DFT results

WMo2 (P-3m1), (10-10) surface, 15.3 Å film / DFT (r2SCAN) / density of states within about 0.2 eV of the Fermi energy 0.570 states/eV per atom
InTe, (001) thin film, ~9 Å thick / RPBE / density of states within about 0.2 eV of the Fermi energy 0.418 states/eV per atom
TaSnS4 (P2/m, no. 10), two-dimensional crystal, N = 2 layers / DFT (r2SCAN) / density of states within about 0.2 eV of the Fermi energy 0.412 states/eV per atom
C54 TiSi2 / vdW-DF-cx / density of states within about 0.2 eV of the Fermi energy 0.364 states/eV per atom
Si2CGe (R3m, no. 160), (11-20) slab, 7.0 Å thick layer / DFT (PBE) / density of states within about 0.2 eV of the Fermi energy 0.210 states/eV per atom
NiCdSn2, (10-10) thin film, approximately 7 Å thick, indexed in the ordered unit cell, with Ga on the outermost Sn sites / DFT (PBE) / density of states within about 0.2 eV of the Fermi energy 0.428 states/eV per atom
L11 PtPd, (11-20) slab, 5.5 Å thick layer / revPBE / density of states within about 0.2 eV of the Fermi energy 1.871 states/eV per atom
ZnAg3 (P63/mmc, no. 194) / WC / density of states within about 0.2 eV of the Fermi energy 0.264 states/eV per atom
CrB-type SrSi (Cmcm, no. 63), (100) slab, 4.8 Å thick layer / DFT (PBE) / density of states within about 0.2 eV of the Fermi energy 1.283 states/eV per atom
In3Sn (Cm, no. 8), (010) slab, 8.3 Å thick layer / DFT (PBEsol) / density of states within about 0.2 eV of the Fermi energy 0.270 states/eV per atom
ordered W0.5Mo0.5N (P3m1, no. 156), (11-20) slab, 4.3 Å thick layer / DFT (PBE) / density of states within about 0.2 eV of the Fermi energy 0.470 states/eV per atom
TiNi2AuZn2 (P4mm, no. 99), (110) slab, 4.2 Å thick layer / DFT (PBE) / density of states within about 0.2 eV of the Fermi energy 0.750 states/eV per atom